SnPbCSe (space group R3m, #160) (pressurized to 2 GPa) was studied in DFT (LDA), where its calculated band gap E_g equals 0.18 eV.